Computed values

Pd6Sb3Y2 in P-62m, No. 189, (10-10) face, 6.6-Å-thick slab
functional: r2SCAN
average DOS within approximately ±0.2 eV of the Fermi level: 0.657 states/eV per atom

Ca2Ag3AuGe2S8 in P2
functional: SCAN+rVV10
remark: doubtful: it includes the strain energy of another functional's geometry
mixing energy relative to CaAg2GeS4 and CaAu2GeS4 in the I222 structure: 4.645 meV per atom

Fe2GeSc2Si3Zr2 in Cm, No. 8
functional: HSE06
V/N: 16.1 Å³/atom

InGa5AlSb7 in Cm, Se substituting for Sb (site 4 of 7), 1 in 21
functional: LDA
calculated energy separation between the highest filled and lowest empty states: 0.000 eV